Calculated properties

Ca2Cu4ZnGa3 (space group P-4m2), neutral Cu-on-Ga antisite (5-fold site), 30-atom cell; DFT (PBEsol); density of states within about 0.4 eV of the Fermi energy: 0.465 states/eV per atom